Simulation summary

With HSE06, we obtain for CaMgLa₄Se₃S₃ (P2/m, #10) a calculated energy gap of 0.00 eV.
Calculations on the (100) surface of NbFe4B2 (Cmmm) (8.4 Å film) with MACE-MPA-0 (machine-learned potential) yield a surface formation energy of 2.53 J/m^2.